Formula & Space group & Case & Functional & Remark & Isotropic ²⁹Si hyperfine coupling a [MHz] & Axial ²⁹Si hyperfine coupling b (A∥ = a + 2b) [MHz] \\
\hline
elemental silicon & - & substitutional Tc (Tc$_\text{Si}$), charge 0, spin 1/2, about D2d symmetry, nucleus: Si with 4 Si at 2.35 to 2.36 Å, 3.87 Å from the atom with the most spin, mean of 8 alike & HSE06 & the isotropic part lacks core polarization & -2.72 & -0.56 \\
beta-trisilicon tetranitride & P6$_3$/m & interstitial Fe (Fe$_\text{i}$), charge -2, spin 1, about Cs symmetry, nucleus: Si with 4 N at 1.71 to 1.79 Å and 1 Fe at 2.35 Å, 2.35 Å from the atom with the most spin & DD-PBE0 on HSE06 geometries & the isotropic part lacks core polarization & 5.17 & -0.42 \\
3C-SiC & F-43m & vacancy of C, 3C polytype, charge +1, spin 1/2, about Cs symmetry, nucleus: Si with 3 C at 1.86 to 1.90 Å, with the most spin & HSE06 & the isotropic part lacks core polarization & -127 & -18.3 \\
α-quartz silicon(IV) oxide & - & Sn atom occupying a Si lattice site paired with an O self-interstitial (Sn$_\text{Si}$–O$_\text{i}$), charge +2, spin 1, about C1 symmetry, nucleus: Si with 4 O at 1.56 to 1.92 Å, 2.77 Å from the atom with the most spin & HSE06 & the isotropic part lacks core polarization & -8.78 & -2.73 \\